[PET-OMAD-S (machine-learned potential)] TaMo3Se4S2Te2 [Cm] (remark: doubtful: it includes the strain energy of another functional's geometry): mixing energy relative to TaMo3Se6Te2 and TaMo3S6Te2 in the Cm structure = 2.367 meV atom⁻¹